First-principles data

- I41/amd ZrSiO4(110) on Im-3m Nb(110): r2SCAN+rVV10 (remark: an idealized interface; this method failed its lab check) ion-relaxed inverse interfacial capacitance C_i⁻¹ -0.3 m²/F, interface contribution to EOT (relaxed ions) -0.1 angstrom
- ferroelectric orthorhombic HfO2 (100)/Ta (100) interface: r2SCAN+rVV10 (remark: an idealized interface; this method failed its lab check) ion-relaxed inverse interfacial capacitance C_i⁻¹ -0.3 m²/F, interface contribution to EOT (relaxed ions) -0.1 angstrom